Simulation summary

CuMnAs (space group Pmm2), +1% biaxial strain in the (001) plane by PBEsol -> lattice parameter along the a axis 3.661 Å, lattice parameter b 3.780 Å, unit cell dimension c 6.006 Å, calculated density 7.729 g/cm³, average nearest-neighbor distance 2.442 Å, shortest bond length from As to its first coordination sphere 2.417 Å
In2SeS (space group P3m1) by PBE+D3(BJ) -> lattice parameter along the a axis 3.947 Å, unit cell dimension c 16.27 Å, calculated density 5.153 g/cm³, average nearest-neighbor distance 2.592 Å
TiNbSr2O6 (space group P4/mmm, no. 123) by PBEsol -> lattice parameter along the a axis 3.963 Å, unit cell dimension c 7.913 Å, calculated density 5.506 g/cm³, average nearest-neighbor distance 2.122 Å, shortest bond length from Sr to its first coordination sphere 2.713 Å, maximum distance from Sr to its first-shell neighbors 2.889 Å
BiPtSb (space group R3, no. 146), (0001) in-plane biaxial strain of -0.5% by r²SCAN -> lattice parameter along the a axis 9.335 Å, unit cell dimension c 11.58 Å, calculated density 11.99 g/cm³, average nearest-neighbor distance 2.718 Å, shortest bond length from Sb to its first coordination sphere 2.667 Å, maximum distance from Sb to its first-shell neighbors 2.920 Å